First-principles data

A neutral Cu-on-Mg antisite in trigonal Mg3Y3Au2Cu (space group P31m, No. 157) (27-atom host supercell) was studied in r²SCAN, where its DOS within ~0.4 eV of EF equals 0.731 states/eV per atom.

Within N12, Si incorporated on the As sublattice (next to 1 As and 3 Pd) in rhombohedral IrPd3As8 (space group R-3, No. 148) (1 in every 16 substituted) is found to have a DOS within ~0.4 eV of EF of 0.351 states/eV per atom.

Pd incorporated on the Co sublattice (site 2 of 2) in orthorhombic Ru3Co2NiCu2 (space group C222, No. 21) (1 in every 8 substituted) was studied in PBEsol, where its DOS within ~0.4 eV of EF equals 1.322 states/eV per atom, its spin polarization near the Fermi level equals -14.45 %, its total magnetization of the cell equals 9.648 Bohr magnetons and its max. atomic spin moment ms equals 1.064 Bohr magnetons.

Within LDA, V2AlC MAX phase (space group P6_3/mmc, No. 194) is found to have a DOS within ~0.4 eV of EF of 0.528 states/eV per atom.

Within r²SCAN, tetragonal Ti2CrCN2 (space group I4mm, No. 107) (remark: not the ground state) is found to have a DOS within ~0.4 eV of EF of 0.243 states/eV per atom, a spin polarization near the Fermi level of -25.35 % and a max. atomic spin moment ms of 2.396 Bohr magnetons.

In incorporated on the Al sublattice (next to 3 Al, 1 Hf and 12 Mn) in trigonal HfMn8Al3 (space group P3m1, No. 156) (1 in every 9 substituted) was studied in r²SCAN (remark: doubtful: the cells may be in different spin or electronic states, so their differences needn't come from the stated change), where its DOS within ~0.4 eV of EF equals 0.648 states/eV per atom, its spin polarization near the Fermi level equals -27.21 %, its total magnetization of the cell equals 84.27 Bohr magnetons and its max. atomic spin moment ms equals 3.860 Bohr magnetons.

orthorhombic Zr4GaC2 (space group Cmcm, No. 63) was studied in LDA, where its DOS within ~0.4 eV of EF equals 0.530 states/eV per atom.

orthorhombic YTiO3 was studied in PBEsol, where its DOS within ~0.4 eV of EF equals 0.390 states/eV per atom, its spin polarization near the Fermi level equals 64.10 % and its max. atomic spin moment ms equals 0.660 Bohr magnetons. In the lab, YTiO3 (Pnma) shows an ordered moment of 0.77 μB (powder, for Ti, low temperature, neutron diffraction).